Calculated properties

Crystal  Space group  System  Method  Remark  Result
SrAgO$_{2}$  C2/m, monoclinic  +2.4% uniaxial strain along [001], other dimensions held  GGA-PBEsol  doubtful  direction-averaged optical dielectric constant 10.49; isotropically averaged refractive index n(λ → ∞) 3.238
Na$_{2}$SrO$_{2}$  P$\bar{3}$m1, trigonal  -  GGA-PBEsol  -  direction-averaged optical dielectric constant 3.433; isotropically averaged refractive index n(λ → ∞) 1.853; Δn (n$_{e}$ − n$_{o}$) -0.021